Simulation summary

[r²SCAN+SOC] Y3PtGa3Sn2 in P-62m: formation energy per atom = -0.8 eV atom⁻¹